DFT results

HSE06 hybrid DFT predicts that the (110) surface of CdO (I4/m) (12.8 Å film) has a CBM depth below vacuum of 4.36 eV.

optB88-vdW predicts that lead-site indium (InPb) in tetragonal PbSi3 (P-4m2, tetragonal) (site fraction 1/8) has a ΔE_sub of -0.19 eV.

HSE06 hybrid DFT predicts that a monoclinic CuSnSbSe3(0 0 1) slab (P2_1/m, monoclinic) (8.7-Å-thick slab) has a theoretical band gap of 0.96 eV.

HSE06 hybrid DFT predicts that ruthenium-site niobium (NbRu) in TiSi2-type RuAl2 (site fraction 1/8) (remark: doubtful: the moment doesn't fit the electron count, so bands are partly filled on this k-mesh) has a theoretical energy gap between occupied and unoccupied states of 0.000 eV, a total magnetization of the cell of 2.75 μB and a largest on-site spin moment of 1.084 μB.

mBEEF gives manganese-site vanadium in tetragonal TiMnO4 (I-4m2, tetragonal) (site fraction 1/5) a total magnetization of the cell of 13 μB and a largest on-site spin moment of 3.007 μB.

WC gives Ga substituting for Ge in SrRuFeGe2 (I-4m2) (25% Ga) an electronic DOS in a window of about ±0.4 eV centered on the Fermi energy of 0.736 states/eV per atom, a DOS spin polarization near E_F of -40.20 %, a total magnetization of the cell of 3.785 μB and a largest on-site spin moment of 1.934 μB.

optB88-vdW gives silicon-site zinc (ZnSi) in tetragonal SrAl3Si (I4mm, tetragonal) (site fraction 1/5) an electronic DOS in a window of about ±0.4 eV centered on the Fermi energy of 0.325 states/eV per atom.

DFT (PBEsol) predicts that a neutral As vacancy in Al4P3As (Pmm2) (32-atom cell) has a total magnetization of the cell of 0.926 μB and a largest on-site spin moment of 0.062 μB.

DFT (PBEsol) predicts that monoclinic Ag2InSe2S (Cc, monoclinic) has a lowest ω_opt(Γ) (< 0 if imaginary) of 33.72 cm^-1.

DFT (PBEsol) predicts that tetragonal LaAg2Al2 (P4/nmm, tetragonal) has a bulk elastic modulus of 86 GPa.

r2SCAN meta-GGA predicts that a neutral In vacancy in ScPd2In2 (P-3m1) (30-atom cell, from the pure elements) has an E_form of 2.35 eV.

DFT-LDA gives gallium-site indium (InGa) (site 3 of 5) in orthorhombic Ga7BAs4Sb4 (Amm2, orthorhombic) (site fraction 1/14) a theoretical energy gap between occupied and unoccupied states of 0.127 eV.